IrGe4 (P3121), Ge-site Ag (Ag_{Ge}) (site 1 of 3), 1 in every 24 substituted | HSE06 | density of states within about 0.4 eV of the Fermi level 0.201 states/eV per atom
MgPb2Sn2Se5 (Imm2), (100) surface, 8.3 Å film | HSE06 | electron affinity 3.2 eV
VRh2Ga (P4/mmm), Rh-site Au (Au_{Rh}), 1 in every 16 substituted | r2SCAN | lattice constant a 2.803 Å | lattice constant c 6.924 Å | mean distance from the doped site to its 12 nearest neighbours 2.740 Å | change in volume per atom 0.956 %
L12 NbRu3, Ru-site Pd (Pd_{Ru}), 1 in every 24 substituted | r2SCAN | density of states within about 0.4 eV of the Fermi level 1.005 states/eV per atom
zinc aluminum telluride (P-42m), Zn-site In (In_{Zn}), 1 in every 4 substituted | TPSS | net spin moment of the cell 0.901 μB | largest spin moment on one atom 0.176 μB
RuCu8 (I4/mmm) | HSE12s | density of states within about 0.4 eV of the Fermi level 0.391 states/eV per atom
KInO2 (11-20) surface (P63/mmc), 8.3 Å thick film | PBEsol | electron affinity 2.4 eV
HfFe4Al8 (I4/mmm) | r2SCAN | density of states within about 0.4 eV of the Fermi level 0.438 states/eV per atom | spin polarisation near the Fermi level -23.22 % | largest spin moment on one atom 1.883 μB
Z phase (NbCrN), (101)-oriented surface, 8.3 Å thick film | r2SCAN+rVV10 | surface energy 4.0 J/m2
MgYSc2Zn4 (R-3m), (10-10) surface, 4.1 Å film | PBEsol | surface energy 1.4 J/m2
Sr2MgAg (Fm-3m), Sr-site Ba (Ba_{Sr}), 1 in every 16 substituted | PET-MAD-S 1.6 (machine-learned potential) | substitution energy 0.0 eV
CaPdCuGa2 (I-4m2) | LDA | density of states within about 0.2 eV of the Fermi level 0.506 states/eV per atom
Ru2IrSi3 (P4/mmm) | BEEF-vdW | density of states within about 0.4 eV of the Fermi level 0.588 states/eV per atom
Sc10TaGe5 (Amm2), dopants on mutually distant sites | LDA (remark: doubtful: it includes the strain energy of another functional's geometry) | interaction energy of the pair (negative for attraction) 0.082 eV
Sc8RuCu2 (P-1), neutral vacancy on the Sc sublattice (V_{Sc}) (next to 1 Cu and 1 Ru), supercell size: 33 atoms, reference: pure elements | LDA (remark: doubtful: it includes the strain energy of another functional's geometry) | formation energy 2.4 eV
Ta5VSn2 (P-4m2) | HSE12s | density of states within about 0.4 eV of the Fermi level 0.800 states/eV per atom